Within DFT-r2SCAN, an O atom (bonded to 2 In and 2 Zn; 2.67 Å from the defect) at interstitial H (charge -1; as a hydroxyl; nearest metals Ga at 2.5 Å, Ga at 2.5 Å, Ga at 2.8 Å, In at 2.8 Å and In at 3.0 Å) in amorphous In-Ga-Zn-O (In:Ga:Zn = 1:2:1) (remark: not checked against measurements; a learned potential made the glass; it may ionize in a larger cell; metals trap two of the electrons, and in HSE06 such forms are almost never as stable as charge +1; includes a lasting rearrangement of the glass; without the cell's charged background, about 0.2 eV higher per unit of positive charge; with the core hole its sign may differ) is found to have an initial-state contribution to the O 1s binding energy shift from the average over O atoms in the defect-free film of 0.22 eV and a ΔEB(O 1s, initial state) with respect to the same site in the defect-free cell of -0.60 eV.

An O atom (bonded to 3 In and 1 Zn; 3.47 Å from the defect) at interstitial H (charge -1; as a hydroxyl; nearest metals In at 2.4 Å, In at 2.5 Å, Zn at 2.6 Å, In at 2.7 Å and In at 2.8 Å) in amorphous In-Zn oxide (In:Zn = 2:1) was studied in DFT-r2SCAN (remark: not checked against measurements; a learned potential made the glass; it may ionize in a larger cell; metals trap two of the electrons, and in HSE06 such forms are almost never as stable as charge +1; includes a lasting rearrangement of the glass; without the cell's charged background, about 0.2 eV higher per unit of positive charge; with the core hole its sign may differ), where its initial-state contribution to the O 1s binding energy shift from the average over O atoms in the defect-free film equals -0.02 eV and its ΔEB(O 1s, initial state) with respect to the same site in the defect-free cell equals -0.28 eV.

An O atom (bonded to 2 In and 1 Ga; 3.45 Å from the defect) at interstitial H (charge +1; as a hydroxyl; nearest metals Zn at 2.5 Å, Ga at 2.6 Å, In at 2.6 Å, In at 2.7 Å and In at 2.7 Å) in amorphous In-Ga-Zn-O (In:Ga:Zn = 2:3:1) was studied in DFT-r2SCAN (remark: not checked against measurements; a learned potential made the glass; without the cell's charged background, about 0.2 eV higher per unit of positive charge; with the core hole its sign may differ), where its initial-state contribution to the O 1s binding energy shift from the average over O atoms in the defect-free film equals 0.06 eV and its ΔEB(O 1s, initial state) with respect to the same site in the defect-free cell equals 0.41 eV.

Within DFT-r2SCAN, an O atom (bonded to 1 In, 1 Ga and 2 Zn; 3.82 Å from the defect) at interstitial H (charge +1; as a hydroxyl; nearest metals Ga at 2.4 Å, Zn at 2.5 Å, Ga at 3.2 Å, Ga at 3.3 Å and In at 3.4 Å) in amorphous InGaZnO4 (cooled at 270 K/ps) (remark: not checked against measurements; a learned potential made the glass; without the cell's charged background, about 0.2 eV higher per unit of positive charge; with the core hole its sign may differ) is found to have an initial-state contribution to the O 1s binding energy shift from the average over O atoms in the defect-free film of 0.20 eV and a ΔEB(O 1s, initial state) with respect to the same site in the defect-free cell of -0.01 eV.

An O atom (bonded to 2 Ga and 1 Zn; 3.88 Å from the defect) at interstitial H (charge -1; as H on metal; nearest metals Ga at 1.7 Å, Ga at 1.8 Å, Ga at 2.8 Å, Ga at 3.0 Å and Ga at 3.6 Å) in amorphous GaZnO_x (Ga/Zn = 5/1) was studied in DFT-r2SCAN (remark: not checked against measurements; a learned potential made the glass; usually not the lowest form at this charge; includes a lasting rearrangement of the glass; without the cell's charged background, about 0.2 eV higher per unit of positive charge; with the core hole its sign may differ), where its initial-state contribution to the O 1s binding energy shift from the average over O atoms in the defect-free film equals -0.35 eV and its ΔEB(O 1s, initial state) with respect to the same site in the defect-free cell equals -0.19 eV.

An O atom (bonded to 2 In and 2 Ga; 2.91 Å from the defect) at an O vacancy holding two H (charge +2; as one H on metal and a hydroxyl; the missing O was bonded to 4 In; nearest metals In at 2.1 Å, In at 2.2 Å, In at 2.5 Å, In at 2.6 Å and Ga at 3.6 Å) in amorphous InGaO_x (In/Ga = 2/1) was studied in DFT-r2SCAN (remark: not checked against measurements; a learned potential made the glass; without the cell's charged background, about 0.2 eV higher per unit of positive charge; with the core hole its sign may differ), where its initial-state contribution to the O 1s binding energy shift from the average over O atoms in the defect-free film equals 0.46 eV and its ΔEB(O 1s, initial state) with respect to the same site in the defect-free cell equals 0.06 eV.

Within DFT-r2SCAN, an O atom (bonded to 2 In and 2 Zn; 3.28 Å from the defect) at an O vacancy (charge 0; the missing O was bonded to 2 In and 2 Zn; nearest metals In at 1.6 Å, In at 1.9 Å, Zn at 2.3 Å, Zn at 2.7 Å and Zn at 2.9 Å) in amorphous In-Ga-Zn-O (In:Ga:Zn = 5:1:6) (remark: not checked against measurements; a learned potential made the glass; with the core hole its sign may differ) is found to have an initial-state contribution to the O 1s binding energy shift from the average over O atoms in the defect-free film of -0.22 eV and a ΔEB(O 1s, initial state) with respect to the same site in the defect-free cell of -0.30 eV.

Within DFT-r2SCAN, an O atom (bonded to 3 In and 1 Ga; 3.38 Å from the defect) at an O vacancy holding one H (charge +1; as H on metal; the missing O was bonded to 1 In, 1 Ga and 1 Zn; nearest metals Ga at 1.8 Å, Zn at 1.9 Å, In at 2.3 Å, Ga at 3.2 Å and Ga at 3.5 Å) in amorphous In-Ga-Zn-O (In:Ga:Zn = 3:2:1) (remark: not checked against measurements; a learned potential made the glass; without the cell's charged background, about 0.2 eV higher per unit of positive charge; with the core hole its sign may differ) is found to have an initial-state contribution to the O 1s binding energy shift from the average over O atoms in the defect-free film of 0.16 eV and a ΔEB(O 1s, initial state) with respect to the same site in the defect-free cell of -0.09 eV.